With HSE, we obtain for the Mg_Al–Y_Al pair in α-Al₂O₃ (space group R-3c) (charge +2, spin 3/2, about C1 symmetry, nucleus: O with 4 Al at 1.88 to 2.06 Å, 2.43 Å from the atom with the most spin) a ¹⁷O HFC principal value Aii (lowest in magnitude) of 1.96 MHz, a ¹⁷O principal hyperfine coupling constant (middle by magnitude) of 2.12 MHz, a largest-magnitude principal value of the ¹⁷O hyperfine tensor of -30.2 MHz and a core spin-polarisation contribution to A_iso(¹⁷O) of 8.96 MHz.